{"compound": "La(SO4)Br", "space_group": "No. 160", "method": "r²SCAN+D3", "volumetric mass density [g/cc]": 4.35, "E_hull (compound itself excluded from the hull) [meV per atom]": 127}
{"compound": "cubic perovskite RbCaF3", "expt.": "density 3.429 g/cm³ (cubic perovskite, 298 K, X-ray density)", "method": "r²SCAN", "volumetric mass density [g/cc]": 3.44, "crystal binding energy relative to isolated atoms [eV atom⁻¹]": 4.81}
{"compound": "LiBa2Si3", "space_group": "No. 191", "method": "GGA-PBE", "volumetric mass density [g/cc]": 3.75, "E_hull (compound itself excluded from the hull) [meV per atom]": 29, "crystal binding energy relative to isolated atoms [eV atom⁻¹]": 3.59, "N(EF) [per eV per atom]": 0.33}
{"compound": "NaNbSeS", "space_group": "No. 186", "method": "r²SCAN+rVV10", "volumetric mass density [g/cc]": 5.01, "E_hull (compound itself excluded from the hull) [meV per atom]": 14, "crystal binding energy relative to isolated atoms [eV atom⁻¹]": 4.73}
{"compound": "LiSr2Cu3Se4", "space_group": "Pm", "method": "r²SCAN+rVV10", "volumetric mass density [g/cc]": 5.43, "E_hull (compound itself excluded from the hull) [meV per atom]": 56, "crystal binding energy relative to isolated atoms [eV atom⁻¹]": 4.05}
{"compound": "Pb2PdBr6", "space_group": "No. 14", "method": "r²SCAN+rVV10", "volumetric mass density [g/cc]": 6.41, "E_hull (compound itself excluded from the hull) [meV per atom]": 25, "crystal binding energy relative to isolated atoms [eV atom⁻¹]": 2.98}
{"compound": "phoenicochroite (Pb2CrO5)", "expt.": "density 7.073 g/cm³ (phoenicochroite, from unit cell, X-ray)", "method": "r²SCAN", "volumetric mass density [g/cc]": 6.98, "E_hull (compound itself excluded from the hull) [meV per atom]": -30, "crystal binding energy relative to isolated atoms [eV atom⁻¹]": 4.59}
{"compound": "RbLiSc2O4", "space_group": "No. 166", "method": "r²SCAN", "volumetric mass density [g/cc]": 4.15, "crystal binding energy relative to isolated atoms [eV atom⁻¹]": 5.77}
{"compound": "Hf2IBr6", "space_group": "No. 2", "method": "vdW-DF-cx", "volumetric mass density [g/cc]": 5.53, "E_hull (compound itself excluded from the hull) [meV per atom]": 24}
{"compound": "WC-type ZrSe", "space_group": "P-6m2", "method": "r²SCAN", "volumetric mass density [g/cc]": 7.02, "E_hull (compound itself excluded from the hull) [meV per atom]": -141, "crystal binding energy relative to isolated atoms [eV atom⁻¹]": 5.66, "N(EF) [per eV per atom]": 0.08}
{"compound": "Cs3Mg(PH2)2(PO4)", "space_group": "No. 2", "method": "r²SCAN", "volumetric mass density [g/cc]": 2.86, "E_hull (compound itself excluded from the hull) [meV per atom]": 13, "crystal binding energy relative to isolated atoms [eV atom⁻¹]": 3.77}
{"compound": "NdNiIn", "space_group": "No. 189", "method": "r²SCAN", "volumetric mass density [g/cc]": 8.23, "E_hull (compound itself excluded from the hull) [meV per atom]": 0, "N(EF) [per eV per atom]": 0.97}
{"compound": "LaYHf2Be5", "space_group": "No. 164", "method": "r²SCAN", "volumetric mass density [g/cc]": 6.52, "crystal binding energy relative to isolated atoms [eV atom⁻¹]": 4.56, "N(EF) [per eV per atom]": 0.398}
{"compound": "NbRuSb half-Heusler", "method": "r²SCAN+rVV10", "volumetric mass density [g/cc]": 9.04, "E_hull (compound itself excluded from the hull) [meV per atom]": -204, "crystal binding energy relative to isolated atoms [eV atom⁻¹]": 5.94}
{"compound": "Cs2NaTlF6", "space_group": "No. 225", "method": "optB86b-vdW", "volumetric mass density [g/cc]": 5.49, "E_hull (compound itself excluded from the hull) [meV per atom]": -41}
{"compound": "Ir3Si", "space_group": "No. 140", "expt.": "density 18.511 g/cm³ (X-ray)", "method": "r²SCAN", "volumetric mass density [g/cc]": 18.31, "E_hull (compound itself excluded from the hull) [meV per atom]": 29, "crystal binding energy relative to isolated atoms [eV atom⁻¹]": 6.91, "N(EF) [per eV per atom]": 0.58}
{"compound": "Zr2CuGa5", "space_group": "I4/mmm", "method": "r²SCAN", "volumetric mass density [g/cc]": 7.55, "E_hull (compound itself excluded from the hull) [meV per atom]": 11, "crystal binding energy relative to isolated atoms [eV atom⁻¹]": 4.19, "N(EF) [per eV per atom]": 0.24}
{"compound": "PdPb2", "space_group": "I4/mcm", "method": "r²SCAN", "volumetric mass density [g/cc]": 12.15, "E_hull (compound itself excluded from the hull) [meV per atom]": 0, "crystal binding energy relative to isolated atoms [eV atom⁻¹]": 3.45, "N(EF) [per eV per atom]": 0.53}
{"compound": "AlOI", "space_group": "No. 29", "method": "r²SCAN+D4", "volumetric mass density [g/cc]": 4.12}
{"compound": "Cs3ScICl5", "space_group": "Cc", "method": "r²SCAN+rVV10", "volumetric mass density [g/cc]": 3.52, "E_hull (compound itself excluded from the hull) [meV per atom]": 32, "crystal binding energy relative to isolated atoms [eV atom⁻¹]": 3.79}
{"compound": "Sr3V2O8", "space_group": "No. 166", "method": "r²SCAN", "volumetric mass density [g/cc]": 4.48, "E_hull (compound itself excluded from the hull) [meV per atom]": -89, "crystal binding energy relative to isolated atoms [eV atom⁻¹]": 5.99}
{"compound": "ThRhP", "space_group": "No. 194", "method": "r²SCAN", "volumetric mass density [g/cc]": 10.29, "N(EF) [per eV per atom]": 0.33}
{"compound": "BaSc4Au3Pb", "space_group": "No. 129", "method": "r²SCAN", "volumetric mass density [g/cc]": 8.34, "E_hull (compound itself excluded from the hull) [meV per atom]": 12, "crystal binding energy relative to isolated atoms [eV atom⁻¹]": 4.26, "N(EF) [per eV per atom]": 0.53}
{"compound": "Sr3CaSnO6", "space_group": "No. 167", "method": "r²SCAN", "volumetric mass density [g/cc]": 5.23, "E_hull (compound itself excluded from the hull) [meV per atom]": -1, "crystal binding energy relative to isolated atoms [eV atom⁻¹]": 5.33}